DFT results

hexagonal Sc2HfN (space group P6_3/mmc, No. 194) by r2SCAN → net moment 0.00 μB per atom
orthorhombic Zn2AlO2(AsO4) (space group Pmn2_1, No. 31) by r2SCAN+rVV10 → net moment 0.00 μB per atom
trigonal In2O (space group P-3m1, No. 164) by r2SCAN → net moment 0.00 μB per atom
tetragonal LiYO2 by r2SCAN → net moment 0.00 μB per atom
orthorhombic CuSiO3 (space group Pmc2_1, No. 26) by r2SCAN+U → net moment 0.00 μB per atom
LiHgBi (space group Pnma) by r2SCAN+D4 → net moment 0.00 μB per atom
triclinic Mn2IrPd3Zn3 (space group P-1, No. 2) by r2SCAN → net moment 0.00 μB per atom
trigonal Mg3O2S (space group P3, No. 143) by r2SCAN+rVV10 → net moment 0.00 μB per atom
monoclinic YNiHfN3 (space group C2, No. 5) by r2SCAN → net moment 0.00 μB per atom
orthorhombic Ga5Ge2 (space group Cmc2_1, No. 36) by r2SCAN → net moment 0.00 μB per atom
orthorhombic Ti3RuGa2Ge3 (space group Amm2, No. 38) by r2SCAN → net moment 0.12 μB per atom
monoclinic CdPd3Te4 (space group C2/m, No. 12) by r2SCAN+rVV10 → net moment 0.00 μB per atom
hexagonal LiZr2S3 (space group P6_322, No. 182) by r2SCAN → net moment 0.00 μB per atom
monoclinic AlBN2 (space group P2_1/c, No. 14) by r2SCAN → net moment 0.00 μB per atom
trigonal CuCo2O3 (space group P3m1, No. 156) by r2SCAN+U → net moment 0.00 μB per atom
rhombohedral ZrBe4C3 (space group R-3m, No. 166) by r2SCAN → net moment 0.00 μB per atom